| Compound | Symmetry | Theory | Remark | Result |
|---|---|---|---|---|
| K5AuO2Se | P4/mmm | mBJ | doubtful | hole eff. mass (directional harmonic avg.) 3.464 m₀ |
| MgYCuAsP | Cm | DFT (r2SCAN) | doubtful: the gap is so narrow that the bands may be inverted | hole eff. mass (directional harmonic avg.) 0.243 m₀ |
| triclinic AlGa3PAs2Sb | P1 | DFT-PBEsol | - | hole eff. mass (directional harmonic avg.) 0.127 m₀; shear modulus (VRH average) 40.33 GPa; Young's modulus (Voigt–Reuss–Hill average) 101.0 GPa; maximum phonon frequency at Γ (simulation cell) 394.7 1/cm; alloy formation enthalpy from the I-4 parent compounds Ga4PAs2Sb and Al4PAs2Sb 2.970 meV atom⁻¹; ν_VRH 0.252 |
| trigonal Mg2PbHgTe4 | P3m1 | DFT-PBEsol | doubtful: two programs disagree under PBEsol | hole eff. mass (directional harmonic avg.) 0.776 m₀ |
| LiAs3O8 | C2/m | r2SCAN+rVV10 | doubtful | hole eff. mass (directional harmonic avg.) 2.021 m₀ |
| orthorhombic In2GaAl2N5 | Imm2 | DFT-PBEsol | - | hole eff. mass (directional harmonic avg.) 0.369 m₀; shear modulus (VRH average) 82.13 GPa; Young's modulus (Voigt–Reuss–Hill average) 212.2 GPa; ν_VRH 0.292; Vickers hardness (empirical model) 12.40 GPa |
| monoclinic NbVO5 | P2_1/m | r2SCAN+D3(BJ)-ATM | doubtful | hole eff. mass (directional harmonic avg.) 2.200 m₀ |
| orthorhombic Pb4SSeTe2 | Pmm2 | vdW-DF-C09 | - | hole eff. mass (directional harmonic avg.) 0.111 m₀ |
| Ba2AlAsO6 | Fm-3m | LDA (VWN) | doubtful | hole eff. mass (directional harmonic avg.) 1.010 m₀ |
| LiBiW2O8 | I-4 | TASK | - | hole eff. mass (directional harmonic avg.) 1.537 m₀ |
| YAl3Si2O10 | Pnn2 | DFT (r2SCAN) | doubtful | hole eff. mass (directional harmonic avg.) 2.514 m₀ |
| SrCuN | P42/mmc | HLE17 | - | hole eff. mass (directional harmonic avg.) 1.220 m₀ |
| trigonal KMgTeI | P3m1 | DFT (r2SCAN) | - | hole eff. mass (directional harmonic avg.) 0.537 m₀ |
| monoclinic Ag4Au2TaNbSe7S | Pm | DFT (r2SCAN) | - | hole eff. mass (directional harmonic avg.) 0.581 m₀; maximum phonon frequency at Γ (simulation cell) 377.4 1/cm; alloy formation enthalpy from the P-4m2 parent compounds Ag4Au2TaNbS8 and Ag4Au2TaNbSe8 -2.344 meV atom⁻¹ |
| Mg2Zn5Se2Te5 | R3m | DFT (r2SCAN) | - | hole eff. mass (directional harmonic avg.) 0.325 m₀ |
| CaMg2Te3 | Immm | MS-B86bl | - | hole eff. mass (directional harmonic avg.) 0.352 m₀ |
| monoclinic ZnCd3Te3S | Cm | MS1 | - | hole eff. mass (directional harmonic avg.) 0.218 m₀ |
| trigonal LiRuF6 | P312 | DFT (LDA) | doubtful | hole eff. mass (directional harmonic avg.) 5.181 m₀ |
| NaBiF4 | P4/mmm | DFT (LDA) | - | hole eff. mass (directional harmonic avg.) 2.132 m₀; shear modulus (VRH average) 29.79 GPa; Young's modulus (Voigt–Reuss–Hill average) 78.76 GPa; C11 142.9 GPa; C12 58.92 GPa |
| MgGa2Se4 | P-42m | DFT (r2SCAN) | doubtful | hole eff. mass (directional harmonic avg.) 0.839 m₀ |
| KAgCdS2 | P2/c | AM05 | - | hole eff. mass (directional harmonic avg.) 1.043 m₀ |
| tetragonal GaAsO4 | I4_1/amd | DFT (r2SCAN) | - | hole eff. mass (directional harmonic avg.) 2.033 m₀ |
| monoclinic GeS2O8 | C2/m | rVV10 | doubtful | hole eff. mass (directional harmonic avg.) 3.889 m₀ |
| monoclinic Al4N3P | Cm | HISS | - | hole eff. mass (directional harmonic avg.) 0.389 m₀ |
| monoclinic La4TeSe3At4 | Cm | r2SCAN+D4 | - | hole eff. mass (directional harmonic avg.) 0.751 m₀ |
| trigonal HfTi3Ge2C6 | P3m1 | hybrid DFT (HSE06) | doubtful | hole eff. mass (directional harmonic avg.) 1.522 m₀ |
| rhombohedral CsTlPb2Cl6 | R3 | WC | - | hole eff. mass (directional harmonic avg.) 0.373 m₀ |
| Al2Se2Te | I41md | mBJ | - | hole eff. mass (directional harmonic avg.) 1.862 m₀ |
| Ga2SiS | I-42d | DFT (r2SCAN) | doubtful | hole eff. mass (directional harmonic avg.) 0.607 m₀ |
| rhombohedral Ge7Si3 | R3m | DFT (r2SCAN) | - | hole eff. mass (directional harmonic avg.) 0.120 m₀ |
| tetragonal Mg2Cd3ZnSe6 | P-4m2 | optB88-vdW | - | hole eff. mass (directional harmonic avg.) 0.295 m₀ |
| tetragonal BaLa2ZnTe5 | I4/mcm | r2SCAN+D4 | - | hole eff. mass (directional harmonic avg.) 0.439 m₀ |